hcp lutecium, at 2 GPa by r²SCAN → N(E) within ~0.2 eV of E_F 1.570 states/eV per atom, Drude ħω_p (rms average over x, y and z) 4.326 eV, basal-plane Drude plasma energy ħω_p 3.615 eV, Drude plasma frequency for light polarized along c 5.478 eV, direction-averaged ρλ 9.726 10⁻¹⁶ Ω m², in-plane ρλ product 14.51 10⁻¹⁶ Ω m²
Li2PdSb (space group F-43m, cubic) by r²SCAN → N(E) within ~0.2 eV of E_F 0.307 states/eV per atom, mean Fermi velocity ⟨v_F⟩ 8.183 10⁵ m/s